compound & symmetry & case & functional & remark & result \\
\hline
SiC & F$\bar{4}$3m & B substituting for C at the (111) coherent twin boundary, a rotation twin, charge -1 & r²SCAN & not checked against measurements & dopant segregation energy at the site closest to the fault plane, taken from the side of the polar fault with the lower dopant energy, negative values meaning segregation is favored 0.102 eV; minimum segregation energy over sites near the planar fault, for the side of the polar fault on which the defect has the lower energy, negative if bound to the fault -0.033 eV \\
Mo & Im$\bar{3}$m & scandium on the molybdenum sublattice at the γ$_{us}$ configuration for (112) slip by 1/2[11$\bar{1}$] & r²SCAN & not checked against measurements; the reference site may not be converged & segregation energy at the site closest to the fault plane (negative = bound) -0.315 eV \\
Ag & Fm-3m & Bi on Ag's site at the intrinsic stacking fault on (111) & RPBE on rescaled r2SCAN geometries (VASP) & not checked against measurements & segregation energy at the site closest to the fault plane (negative = bound) -0.030 eV \\
Ru & P6$_{3}$/mmc & Nb substituting for Ru at the I2 intrinsic stacking fault on (0001) & PBEsol on r2SCAN geometries & not checked against measurements & segregation energy at the site closest to the fault plane (negative = bound) -0.246 eV \\
Ir & Fm$\bar{3}$m & V_Ir at the maximum of the generalized stacking fault energy curve for 1/6[11$\bar{2}$] slip on (111) & RPBE on r2SCAN geometries & not checked against measurements & segregation energy at the site closest to the fault plane (negative = bound) -0.128 eV \\
Si & Fd$\bar{3}$m & Ni_i at the (111) ESF, charge 0 & PBEsol on rescaled r2SCAN geometries (VASP) & not checked against measurements & E$_{seg}$ at the lowest-energy site in or beside the fault (negative means bound) -0.369 eV \\
Nb & Im$\bar{3}$m & P substituting for Nb at the (112) coherent twin boundary, after sliding sideways from the ideal structure & RPBE on r2SCAN geometries & not checked against measurements; the reference site may not be converged & segregation energy at the site closest to the fault plane (negative = bound) -0.215 eV; segregation energy at the lowest-energy site near the fault (negative = bound) -0.270 eV \\
ZnO & P63mc & Br on O's site at the I2 stacking fault on (0001), charge +1 & HSE06 on r2SCAN geometries & not checked against measurements & dopant segregation energy at the site closest to the fault plane, taken from the side of the polar fault with the lower dopant energy, negative values meaning segregation is favored -0.051 eV; minimum segregation energy over sites near the planar fault, for the side of the polar fault on which the defect has the lower energy, negative if bound to the fault -0.051 eV \\
IrAl intermetallic & Pm$\bar{3}$m & substitutional Cr on the Ir sublattice at an anti-phase boundary on (110), with a shift of 1/2[1-11], after sliding sideways from the ideal structure & PBEsol on r2SCAN geometries & not checked against measurements & segregation energy at the site closest to the fault plane (negative = bound) -0.113 eV \\
GaN (gallium nitride) & P6$_{3}$mc & Ge_N at the (0001) I1 stacking fault, charge -1 & r²SCAN & not checked against measurements & dopant segregation energy at the site closest to the fault plane, taken from the side of the polar fault with the lower dopant energy, negative values meaning segregation is favored -0.055 eV \\
Mo_Co defect 0.9 Å beneath the Co/Si-terminated (100) surface of CoSi & - & - & BEEF-vdW on rescaled rev-vdW-DF2 geometries & the same calculation in rev-vdW-DF2 missed its lab check on pure metals & segregation energy E$_{seg}$ with respect to the same type of site at a depth of 4.3 Å (negative if this site is favoured) -0.80 eV \\
Rh & Fm$\bar{3}$m & silver on the rhodium sublattice at the γ$_{us}$ configuration for (111) slip by 1/6[11$\bar{2}$] & PBEsol on r2SCAN geometries & not checked against measurements & segregation energy at the site closest to the fault plane (negative = bound) -0.195 eV \\